Simulation summary

| Compound | Case | Method | Remark | Integrated IR absorption intensity per cell, polarised along the surface normal [km/mol] |
|---|---|---|---|---|
| Si(001)-2×1 surface without adsorbates | band of the antisymmetric Si-Cl stretch of Cl bonded to Si (one mode per cell) at the reacting site after the step SiH2Cl2(g) → SiHCl2* + H* (at the two atoms of one dimer (bare Si and bare Ge)), 2.4 nm² cell | rev-vdW-DF2 | not checked against measurements; the product may have lower forms | 1.2 |
| dried amorphous SiO2 with strained, exposed Si sites and 1.4 free OH/nm² | band of the rock of CH3 bonded to Si (the highest in wavenumber of 3 such; 3 modes per cell) at the reacting site after the step O-H* + SiMe3(NMe2) → O-SiMe3* + HNMe2, 1.5 nm² cell | r²SCAN+rVV10 | not checked against measurements; one small patch, and a learned potential made the glass; the product may have lower forms | 72 |